Computed values

Calculations on CoAgInBi [Pmn2_1] (-0.75% uniaxial strain parallel to [100]) with TM yield an average DOS within approximately ±0.2 eV of the Fermi level of 0.587 states/eV per atom.
Calculations on SrTiH4 [R-3m] (under an applied pressure of 8 GPa) with r²SCAN+SOC yield an average DOS within approximately ±0.2 eV of the Fermi level of 0.294 states/eV per atom.
Calculations on IrBiSe [P2_13] (+0.8% uniaxial strain parallel to [111]) with r2SCAN yield a directionally averaged hole effective mass (harmonic mean) of 0.355 m_e, a strain energy of 0.726 meV per atom and a uniaxial stress (tension positive) of 1.376 GPa.
Calculations on BaSrB2F10 [Imm2] with r2SCAN yield an E_form of -3.6 eV/atom.
Calculations on Hf6Ga2Ge [P4/mmm] with PBEsol yield an average DOS within approximately ±0.2 eV of the Fermi level of 1.004 states/eV per atom.
Calculations on FeZn2Al6 [P-62m] (-1% biaxial strain in the (0001) plane) with r2SCAN yield a lattice parameter a of 7.019 Å, a unit cell dimension c of 3.030 Å, a volumetric mass density of 4.477 g/cc, an average distance from each atom to its closest neighbor of 2.503 Å, a minimum first-shell coordination distance d_min of Fe of 2.416 Å and a longest center-to-vertex distance in the Fe coordination polyhedron of 2.556 Å.
With PBEsol, we obtain for A15 V3Sn (biaxially strained by -0.5% in the (111) plane) (remark: doubtful: the average over energy may be far from the value at the Fermi level itself, and can even change the other way) an average DOS within approximately ±0.2 eV of the Fermi level of 1.594 states/eV per atom.
Calculations on Ni2Rh2Al5Si3 [Fmm2] with PET-OMat-S (machine-learned potential) yield a lowest zone-center optical phonon frequency (negative if imaginary) of 102.0 1/cm.
With r2SCAN, we obtain for Sn2Pb5Si [Pmm2] an average DOS within approximately ±0.2 eV of the Fermi level of 0.206 states/eV per atom.
Calculations on Bi2SbAsS6Se2 [P1] (in the In2SbAsS6Se2 lattice) with HSE06 yield a calculated minimum direct energy gap of 2.542 eV.
With r²SCAN+D4, we obtain for C8H6Cl4 [P-1] (in the C8H6Br4 lattice) (remark: doubtful) a conduction-band effective mass of 3.20 m_e.
With HSE06, we obtain for Sr2UMgO6 [Fm-3m] an E_form of -3.1 eV/atom.